Calculated properties

formula, symmetry, system, method, result
MgCrF₅, No. 15, -, r2SCAN+U and HSE06, frequency of the most intense IR-active phonon 607 cm⁻¹; highest infrared intensity among the vibrational modes 669 km/mol; combined IR intensity of all vibrational modes 2332 km/mol; highest polar LO phonon frequency 760 cm⁻¹
NaLi₅Sn₄, No. 160, electrons, HSE06+SOC, Seebeck coefficient at 900 K and a carrier concentration of 1e+18 cm⁻³ -21 uV/K; Seebeck coefficient at 900 K and a carrier concentration of 1e+19 cm⁻³ -21 uV/K; Seebeck coefficient at 900 K and a carrier concentration of 1e+20 cm⁻³ -21 uV/K; Seebeck coefficient at 900 K and a carrier concentration of 1e+21 cm⁻³ -20 uV/K
theta-TaN, -, for T = 300 K, DFT-r2SCAN, phonon frequency below which 50% of the heat is carried 174 cm⁻¹; phonon frequency below which 90% of the heat is carried 222 cm⁻¹
Pd₂ZrO₆, No. 162, for T = 300 K, DFT-r2SCAN, lattice contribution to the thermal conductivity 24 W/m·K; κL (isotopically pure) 24 W/m·K; lattice contribution to the thermal conductivity with 100 nm grains 13 W/m·K; lattice thermal diffusivity αL 8.8 mm²/s; ρc_v 2.70 MJ/(m³ K); heat-capacity-weighted anharmonic phonon linewidth as a percentage of frequency 0.66
(NH₄)₂NaInF₆, No. 225, electrons, HSE06+SOC, Seebeck coefficient at 300 K and a carrier concentration of 1e+18 cm⁻³ -417 uV/K; Seebeck coefficient at 300 K and a carrier concentration of 1e+19 cm⁻³ -225 uV/K; Seebeck coefficient at 300 K and a carrier concentration of 1e+20 cm⁻³ -75 uV/K
Ca₂MnZrO₆, No. 14, -, r2SCAN+U and HSE06, εs 24.6
In₂TeSe₄, No. 87, for T = 300 K, r2SCAN+rVV10, phonon frequency below which 50% of the heat is carried 32 cm⁻¹; phonon frequency below which 90% of the heat is carried 78 cm⁻¹
Sr₂GaTaO₆, No. 12, for T = 600 K, DFT-r2SCAN, median mean free path of heat carriers 1.3 nm; median group velocity of heat-carrying phonons 2.9 km s⁻¹; median relaxation time of heat-carrying phonons 0.63 ps